Computed values

We ran r²SCAN on hexagonal Ti₅GaSb₃ (P6₃/mcm) (temperature: 300) (remark: without scattering by electrons; metallic, and in good metals electrons carry most of the heat; the lattice part leaves out scattering by electrons, so may be too high) and found that its largest principal value of the r2SCAN BTE lattice thermal conductivity tensor at 300 K is 9.17 W/(m·K), its average LTC at 300 K excluding isotope scattering, from r2SCAN Boltzmann transport calculations is 7.09 W/(m·K), its a-axis lattice thermal conductivity at 300 K (r2SCAN, phonon BTE) is 5.68 W/(m·K), its b-axis κl at T = 300 K obtained by solving the BTE with the r²SCAN functional is 5.68 W/(m·K) and its κL,c(300 K) from DFT (r2SCAN) + phonon BTE is 9.17 W/(m·K).

We ran r²SCAN on forsterite (magnesium orthosilicate) (Pnma) (temperature: 300) and found that its largest principal value of the r2SCAN BTE lattice thermal conductivity tensor at 300 K is 13.97 W/(m·K), its average LTC at 300 K excluding isotope scattering, from r2SCAN Boltzmann transport calculations is 11.07 W/(m·K), its four-phonon scattering fraction for heat-carrying modes at 300 K from the Boltzmann transport equation with r2SCAN is 4.1 %, its Λ at κ_cum/κL = 0.5 (r2SCAN phonon BTE, 300 K) is 30.0 nm, its a-axis lattice thermal conductivity at 300 K (r2SCAN, phonon BTE) is 6.54 W/(m·K) and its b-axis κl at T = 300 K obtained by solving the BTE with the r²SCAN functional is 12.09 W/(m·K). As measured, Mg2SiO4 (Pnma) has a thermal conductivity of 5.03 W/(m K) (forsterite, 293 K).